According to HSE06+D3(BJ)//r2SCAN+rVV10, Cu_2 cluster on Si(111):H with each top-layer Si atom bonded to one H (not reacted with the substrate) (remark: the same calculation in r2SCAN+rVV10 missed its lab check; rests on an intact structure that is metastable against reacting with the surface) has an energy of the heaped or upright form less the flat-lying form of 0.21 eV.